DFT results

## Co (P6$_3$/mmc), (0001) cleavage through a layer of substitutional V on Co sites, 4.78 V per nm² or 1 per 4 primitive cells of the plane, neutral cell, cut between atomic planes 1.98 Å apart
PBEsol results
remark: not checked against measurements
change in peak cohesive stress (σ$_{max}$ − σ$_{max}$,pure)/σ$_{max}$,pure: 0.7 %